* Cr5Se6S2 in P-3m1: r2SCAN relative change in magnetic moment per unit volumetric strain, (dM/M)/(dV/V) 0.43, bulk modulus of elasticity 54.4 GPa
* Ag2Zn2F7 in Fd-3m: r2SCAN relative change in magnetic moment per unit volumetric strain, (dM/M)/(dV/V) 0.06, bulk modulus of elasticity 101 GPa
* Cu2MnS3 in Fdd2: r2SCAN relative change in magnetic moment per unit volumetric strain, (dM/M)/(dV/V) 0.98, bulk modulus of elasticity 77.1 GPa
* ScZrFeNi in P4mm: r2SCAN relative change in magnetic moment per unit volumetric strain, (dM/M)/(dV/V) 4.08, bulk modulus of elasticity 107 GPa